Computed values

crystal  space group  case  method  remark  electron effective mass m* [m_0]
LuCuO$_{2}$  P6$_{3}$/mmc  -  r²SCAN+D3(BJ)-ATM  -  0.68
Al2PSbO8  Cmmm  -  PBEsol  -  0.33
HgPb$_{2}$I$_{2}$Cl$_{2}$  Cm  -  vdW-DF2  -  0.33
BSiSbN4  R3  -  r2SCAN  -  0.64
InGa$_{3}$S$_{4}$  Pm  -  PBEsol  doubtful  0.33
SnPtO$_{4}$  Cmmm  -  r2SCAN  doubtful: the gap is so narrow that the bands may be inverted  0.29
Al$_{2}$BP$_{2}$As  I$\bar{4}$m2  -  r2SCAN  -  0.34
BaSnTe$_{2}$  R$\bar{3}$m  -  WC  -  0.20
Li2TlRhO4  P2/m  -  N12  -  0.79
RbGeAs  P3m1  -  r2SCAN  -  0.21
MgCdAs$_{4}$  P222$_{1}$  2 + 2 superlattice  r2SCAN  -  0.27
WMo$_{2}$S$_{5}$Se  P3m1  -  r2SCAN  -  0.63
SbGaSSe$_{2}$  R3m  -  r2SCAN  -  0.21
Sr$_{4}$Te$_{2}$Br$_{3}$Cl  Cm  -  r²SCAN+rVV10  doubtful  0.49
CuGaSTe  I2$_{1}$2$_{1}$2$_{1}$  -  PBEsol  doubtful: the gap is so narrow that the bands may be inverted  0.06
NaInS$_{2}$  P3m1  -  HSE06  -  0.22
Ga$_{4}$AlP$_{3}$As$_{2}$  R3m  -  r2SCAN  doubtful  0.14
Cd4SSeTe2  P3m1  -  HSE12  -  0.13
Bi$_{4}$S$_{3}$O$_{4}$  Amm2  -  SCAN+rVV10  -  0.47
FeRu$_{3}$Ga$_{12}$  Amm2  -  r²SCAN+rVV10  -  0.79
Rb3PTe4  I-43m  -  HLE17  -  0.87
MgCd$_{3}$TeS$_{2}$Se  Pm  -  MS1  -  0.15
Mg$_{2}$Pb$_{2}$SSe$_{3}$  P3m1  -  HISS  -  0.63
Mg2CdZnO4  P-4m2  -  PBEsol  -  0.24